Simulation summary

Calculations on monoclinic Bi3CuO6 [No. 10] with r2SCAN+U yield a compression modulus of 93 GPa.
Calculations on monoclinic Rb2PbSe2 [No. 14] with r2SCAN+rVV10 yield a compression modulus of 13 GPa.